Compound  Space group  Method  Result
Sr2Ag6In  P-3m1  LDA  density of states within about 0.4 eV of the Fermi energy 0.424 states/eV per atom
lanthanum nickel copper germanide La2NiCuGe2  P-6m2, no. 187  PBEsol  density of states within about 0.2 eV of the Fermi energy 0.656 states/eV per atom; Voigt–Reuss–Hill shear modulus 37.22 GPa; Young's modulus (Voigt–Reuss–Hill average) 98.13 GPa; single-crystal elastic constant C11 147.6 GPa; single-crystal elastic constant C12 81.90 GPa; single-crystal elastic constant C13 61.26 GPa